Task: estimate the GGA-PBEsol result for a (001) slab of Cu₂Zn intermetallic (Cmcm) (film 3.7 angstroms in thickness).
Answer: workfunction 4.4 eV

Task: estimate the DFT-LDA result for the MnP-type PtGe(100) surface (Pnma) (film 11.4 angstroms in thickness).
Answer: workfunction 5.1 eV

Q: What does DFT-LDA give for an atomically thin sheet of ZrTiSe₄ (zirconium titanium selenide) (P2/m) (2-layer-thick film)?
A: The workfunction is 5.5 eV.

Q: What does GGA-PBE give for a (110)-oriented film of AgSc intermetallic (slab thickness of about 7 Å)?
A: The workfunction is 3.5 eV.

Task: estimate the MS2 result for a (100)-oriented film of TiSe (titanium selenide) (slab thickness of about 10 Å).
Answer: workfunction 4.8 eV

Q: What does r2SCAN+SOC give for a (112̄0)-oriented film of TaSiC₂ (~10 Å thick, indexed on the ordered crystal's axes)?
A: The workfunction is 4.0 eV.

Q: What does HSE give for an atomically thin sheet of PdTa₂S₂Se₄ (remark: doubtful)?
A: The workfunction is 5.4 eV.

Task: estimate the rev-vdW-DF2 result for a sheet of ScNbSe4 (P2/m) (2 layers).
Answer: workfunction 5.9 eV

Q: What does GGA-PBEsol give for the (11-20) surface of TaWN2 (P3m1) (7.6 Å film)?
A: The workfunction is 3.7 eV.

In the lab, NiSi2 (Fm-3m) shows a work function of 5.03 eV.
Task: estimate the GGA-PBEsol result for the (111) surface of NiSi2 (Fm-3m) (6.2 Å film).
Answer: workfunction 4.6 eV

Task: estimate the GGA-PBEsol result for a (100) slab of CrTaO₄ (chromium tantalum oxide) (Cmmm) (film 12.9 angstroms in thickness).
Answer: workfunction 4.9 eV

Q: What does r²SCAN give for the Pb₄SnS₂Te₃(112̄0) surface (R3̄m) (film 6.6 angstroms in thickness) (remark: doubtful)?
A: The workfunction is 4.2 eV.

Q: What does GGA-PBE give for the (101) surface of RhPb2 (I4/mcm) (6.7 Å film)?
A: The workfunction is 4.0 eV.

Task: estimate the r²SCAN result for a sheet of ScSbSe2Te (R3m) (2 layers) (remark: doubtful).
Answer: workfunction 6.3 eV

Q: What does GGA-PBE give for a (010) slab of RuNiSi₂ (ruthenium nickel silicide) (Pmn2₁) (film 16.4 angstroms in thickness)?
A: The workfunction is 4.6 eV.

Q: What does GGA-PBE give for the (110) surface of AlBAs2 (C2/m) (7.0 Å film)?
A: The workfunction is 4.7 eV.